an optimally tuned hybrid (PBE-based) predicts that triclinic Sr3OI3Cl (P-1) has an optimally tuned short-range exact-exchange fraction of 46.7 % and a mean-square spread of the Wannier orbital chosen for optimal tuning of 2.47 Å².
r²SCAN+rVV10 gives KSbP2Se6 (P21) (remark: without LO-TO splitting) a maximum zone-center phonon frequency (no LO-TO splitting) of 517 cm-1.